Calculations on TiV3O8 in P2/m (-0.75% biaxial strain in the (001) plane) with CHGNet 0.3.0 (machine-learned potential) yield an E_strained − E_unstrained of 0.639 meV/atom and an average in-plane stress (σ_xx + σ_yy)/2 (tensile > 0) of -1.305 GPa. With SevenNet-0 (machine-learned potential), we obtain for O8SiSn3 in Cmmm, no. 65 (uniaxially strained by +3% along [001], zero transverse strain) an E_strained − E_unstrained of 12.15 meV/atom and an applied uniaxial stress (σ > 0 for tension) of 11.03 GPa. Calculations on BeLi2O4Si in Pc, no. 7 (+1.5% uniaxial strain parallel to [010]) with optB88-vdW (remark: doubtful: the cell isn't fully relaxed) yield an E_strained − E_unstrained of 0.979 meV/atom and an applied uniaxial stress (σ > 0 for tension) of 2.064 GPa. Calculations on Mo3S8W in Cm, no. 8 (+1% uniaxial strain parallel to [001]) with GFN1-xTB (tight binding) (remark: doubtful: it relaxed to a cell whose proportions differ from the given one's by over 8%) yield an E_strained − E_unstrained of 0.807 meV/atom and an applied uniaxial stress (σ > 0 for tension) of 1.470 GPa.